Calculated properties

r2SCAN gives the Mössbauer hyperfine parameters of 99Ru in tetragonal ZnRu5Hf2B2 (P4/mbm) a mean isomer shift against Ru metal of -0.23 mm/s.
r2SCAN predicts that the Mössbauer hyperfine parameters of 99Ru in orthorhombic Ru6WTi5 (Immm) has a mean isomer shift against Ru metal of 0.02 mm/s.
r2SCAN predicts that the Mössbauer hyperfine parameters of 99Ru in tetragonal InRu5Y2Si2 (P4/mbm) has a mean isomer shift against Ru metal of -0.45 mm/s.
r2SCAN predicts that the Mössbauer hyperfine parameters of 99Ru in orthorhombic Ru6TiSi5 (Cmmm) has a mean isomer shift against Ru metal of -0.41 mm/s.
r2SCAN predicts that the Mössbauer hyperfine parameters of 99Ru in monoclinic Ir3Ru2Co (P2_1/m) has a mean isomer shift against Ru metal of -0.09 mm/s.
r2SCAN gives the 99Ru Mössbauer spectrum of V4NiRu5 (P4/mmm) a mean isomer shift against Ru metal of 0.04 mm/s.
r2SCAN predicts that the 99Ru Mössbauer spectrum of TiRuGe (Ima2) has a mean isomer shift against Ru metal of -0.31 mm/s.
r2SCAN predicts that the Mössbauer hyperfine parameters of 99Ru in tetragonal GaRu4Ti5 (P4/mmm) has a mean isomer shift against Ru metal of 0.04 mm/s.
r2SCAN predicts that the Mössbauer hyperfine parameters of 99Ru in orthorhombic AlRu3Y3 (Cmcm) has a mean isomer shift against Ru metal of 0.16 mm/s.
r2SCAN gives the 99Ru Mössbauer spectrum of Ba12SrCa3Ru8O36 (P-3m1) a mean isomer shift against Ru metal of 0.09 mm/s.
r2SCAN predicts that the Mössbauer hyperfine parameters of 99Ru in orthorhombic IrRu7O16 (Immm) has a mean isomer shift against Ru metal of -0.25 mm/s.
r2SCAN gives the 99Ru Mössbauer spectrum of LiRu2O4 (Pnma) a mean isomer shift against Ru metal of -0.44 mm/s.
r2SCAN predicts that the 99Ru Mössbauer spectrum of Sr4La2MgRu2O12 (P4/nmm) has a mean isomer shift against Ru metal of -0.28 mm/s.
r2SCAN predicts that the Mössbauer hyperfine parameters of 99Ru in orthorhombic Ru5V3 (Pbam) has a mean isomer shift against Ru metal of 0.02 mm/s.
r2SCAN predicts that the 99Ru Mössbauer spectrum of Ti2Ru3Al (P4/mmm) has a mean isomer shift against Ru metal of -0.12 mm/s.
r2SCAN predicts that the Mössbauer hyperfine parameters of 99Ru in orthorhombic Pd2Ru3Nb3 (Pmmm) has a mean isomer shift against Ru metal of -0.03 mm/s.
r2SCAN predicts that the 99Ru Mössbauer spectrum of NiRu3P4 (Pm) has a mean isomer shift against Ru metal of -0.42 mm/s.
r2SCAN predicts that the Mössbauer hyperfine parameters of 99Ru in tetragonal AlRu5Nb4 (P4/mmm) has a mean isomer shift against Ru metal of -0.06 mm/s.
r2SCAN gives the Mössbauer hyperfine parameters of 99Ru in orthorhombic SnRu6Hf5 (Immm) a mean isomer shift against Ru metal of -0.24 mm/s.
r2SCAN predicts that the Mössbauer hyperfine parameters of 99Ru in orthorhombic Ru5Ta2Si (Pbam) has a mean isomer shift against Ru metal of -0.15 mm/s.
r2SCAN gives the Mössbauer hyperfine parameters of 99Ru in orthorhombic Ru4Ho3Si12 (Cmce) a mean isomer shift against Ru metal of -0.27 mm/s.
r2SCAN predicts that the 99Ru Mössbauer spectrum of Hf5NiRu4 (P4/mmm) has a mean isomer shift against Ru metal of -0.08 mm/s.
r2SCAN predicts that the Mössbauer hyperfine parameters of 99Ru in monoclinic Ru3NiP8 (P2/m) has a mean isomer shift against Ru metal of -0.24 mm/s.
r2SCAN predicts that the Mössbauer hyperfine parameters of 99Ru in tetragonal Ru3Ti2Sc (P4/mmm) has a mean isomer shift against Ru metal of -0.01 mm/s.
r2SCAN gives the Mössbauer hyperfine parameters of 99Ru in orthorhombic RuVSi (Ima2) a mean isomer shift against Ru metal of -0.18 mm/s.
r2SCAN predicts that the Mössbauer hyperfine parameters of 99Ru in orthorhombic Ga9Ru3La2 (Cmcm) has a mean isomer shift against Ru metal of -0.46 mm/s.
r2SCAN predicts that the Mössbauer hyperfine parameters of 99Ru in monoclinic RuNa3O4 (C2/m) has a mean isomer shift against Ru metal of 0.02 mm/s.
r2SCAN predicts that the Mössbauer hyperfine parameters of 99Ru in orthorhombic Ru3Fe (Pmm2) has a mean isomer shift against Ru metal of 0.05 mm/s.
r2SCAN gives the Mössbauer hyperfine parameters of 99Ru in orthorhombic GaRu6Mn5 (Cmmm) a mean isomer shift against Ru metal of -0.18 mm/s.
r2SCAN predicts that the Mössbauer hyperfine parameters of 99Ru in hexagonal Ru2Y3 (P6_3/m) has a mean isomer shift against Ru metal of 0.29 mm/s.
r2SCAN predicts that the Mössbauer hyperfine parameters of 99Ru in tetragonal AlRu3Sc4 (P4/mmm) has a mean isomer shift against Ru metal of -0.08 mm/s.
r2SCAN predicts that the Mössbauer hyperfine parameters of 99Ru in tetragonal Ru4VNb5 (P4/mmm) has a mean isomer shift against Ru metal of 0.04 mm/s.